Compound; Space group; Functional; Result; experiment
Cs2YInH6; Fm-3m; DFT-r2SCAN; "density 3.68 g/cm³; energy above competing phases 249 meV/atom; cohesive energy 2.38 eV/atom"; -
Li10Hg2O7; No. 42; DFT-r2SCAN; "density 4.99 g/cm³; energy above competing phases 59 meV/atom; cohesive energy 3.58 eV/atom"; -
U3Sb2N2; I4/mmm; DFT-HSE06; density 10.63 g/cm³; -
vaterite calcium carbonate (Ama2 model); -; DFT-PBE; "density 2.59 g/cm³; energy above competing phases 46 meV/atom; cohesive energy 6.06 eV/atom"; "CaCO3 (R-3c): cohesive energy = 2849.3 kJ/mol (298 K, standard enthalpy of atomisation); CaCO3 (calcite, R-3c): density = 2.71 g/cm³ (at STP)"
Nb2Ni3Ga; No. 194; DFT-PBE; "density 8.80 g/cm³; cohesive energy 5.46 eV/atom; states at Fermi level 1.37 per eV per atom"; -
Lu3Pt5Al6; No. 139; DFT-r2SCAN; "density 11.18 g/cm³; energy above competing phases 131 meV/atom; cohesive energy 5.56 eV/atom; states at Fermi level 0.44 per eV per atom"; -
TiNb3C2; No. 6; r2SCAN+rVV10; "density 7.08 g/cm³; cohesive energy 7.41 eV/atom; states at Fermi level 0.30 per eV per atom"; -
Sr2AlH4(BH4)2Cl; No. 20; DFT-r2SCAN; "density 1.78 g/cm³; cohesive energy 3.25 eV/atom"; -
Cs2AgMoCl6; No. 225; DFT-r2SCAN; "density 4.04 g/cm³; energy above competing phases -11 meV/atom; cohesive energy 3.37 eV/atom"; -
GdAlWO6; No. 7; r2SCAN+U; density 7.35 g/cm³; -
Zr2Co3Sn; P-3m1; DFT-r2SCAN; "density 8.36 g/cm³; energy above competing phases 7 meV/atom; cohesive energy 5.17 eV/atom; states at Fermi level 0.16 per eV per atom"; -
Fe2CrO4; Imma; r2SCAN+U; "density 5.03 g/cm³; energy above competing phases 10 meV/atom"; -
As (arsenic); No. 146; r2SCAN+rVV10; "density 5.55 g/cm³; energy above competing phases 109 meV/atom; cohesive energy 2.95 eV/atom; states at Fermi level 0.41 per eV per atom"; "As (R-3m): cohesive energy = 69 kcal/mol (0 K); As (grey metallic (rhombohedral), R-3m): density = 5.72 g/cm³"
Cr2V8O11; No. 2; r2SCAN+U; density 5.34 g/cm³; -
PbMg2I6; No. 162; r2SCAN+rVV10; "density 5.01 g/cm³; energy above competing phases 15 meV/atom; cohesive energy 2.76 eV/atom"; -
CsAgSi2Te4; No. 10; r2SCAN+rVV10; "density 4.66 g/cm³; energy above competing phases 72 meV/atom; cohesive energy 3.26 eV/atom; states at Fermi level 0.05 per eV per atom"; -